Computed values

A C atom (bonded to 2 F, and to Ir of the surface) of intact adsorbed CF2 on (111) surface of iridium with 25% of its fcc hollows occupied by oxygen in a 2×2 superstructure (coverage 0.98 per nm²) was studied in r2SCAN+rVV10 (remark: at best metastable, as a reacted form is lower), where its bond length d(C-F) equals 1.31 Å, its carbon–iridium bond distance to the surface equals 1.87 Å and its vertical distance above the highest heavy atom of the adsorbate-free surface equals 0.9 Å.
Within r2SCAN+rVV10, a C atom (in C4F5; bonded to F and 2 C, and to Ru of the surface; one of 2 alike) of reacted hexafluorobutadiene (split into F (on Ru) and C4F5 (on O and Ru)) on Ru(0001)-(2×2) with 0.25 ML of O in hcp sites (coverage 0.99 per nm²) (remark: other products may be lower) is found to have a bond length d(C-F) of 1.38 Å, a minimum bond distance r_min(C–C) of 1.50 Å, a longest C-C bond distance of 1.53 Å, a carbon–ruthenium bond distance to the surface of 2.17 Å and a vertical distance above the highest heavy atom of the adsorbate-free surface of 0.8 Å.